Calculated properties

Within HISS, interstitial Ge near the interface of HfO2/SiO2 on Si0.75Ge0.25(001) strained to Si (1.4 Å into the amorphous SiO2 from interface 4, the lower (001) face of Si0.75Ge0.25 against SiO2, bonded to 3 O at charge +2, bonded to 1 H + 1 O + 2 Si at charge 0) (remark: one site in one model; shallow levels aren't counted; the defect moves or rebonds away from this site) is found to have a charge state stable throughout the band gap of Si₀.₇₅Ge₀.₂₅ of 0.00 e.
Within HISS, In on Si's site near the interface of pseudomorphic Si0.75Ge0.25 on Si(001) (2.1 Å into the Si0.75Ge0.25 from interface 1, at a site bonded to 4 Si) (remark: one site in one model; shallow levels aren't counted) is found to have a charge state stable throughout the band gap of Si₀.₇₅Ge₀.₂₅ of -1 e.
Within hybrid DFT (HSE06), a Si dangling bond (backed by two Si and one Ge, a centre of the Pb family) with added F near the interface of SiO₂ on fully strained Si₀.₇₅Ge₀.₂₅(001) (a∥ = a_Si) (0.9 Å into the Si0.75Ge0.25 from interface 1) (remark: one site in one model; shallow levels aren't counted; a lower structure may be missing) is found to have a charge state stable throughout the band gap of Si₀.₇₅Ge₀.₂₅ of 0.00 e.